Q: What does PBEsol on rescaled r²SCAN geometries give for H at a vacancy trap on the V sublattice of vanadium(III) nitride [P-6m2] (H adjacent to 1 N, relative to the defect-free crystal and gas-phase H2, pure V as reservoir for the removed V) (remark: not checked against measurements)?
A: The solution energy (without zero-point energy) is 5.00 eV and the solution energy (with zero-point energy from r2SCAN) is 5.16 eV.

Q: What does r²SCAN+rVV10 on r²SCAN geometries give for an extra Ru atom in amorphous GeSe2 (charge +2, Fermi level at mid-gap, mean over cells' lowest sites) (remark: not checked against measurements; a learned potential made the glass; the guest binds to a flaw of the glass in some cells)?
A: The solution energy (against bulk Ru) is 0.90 eV and the solution energy (against a free Ru atom) is -5.77 eV.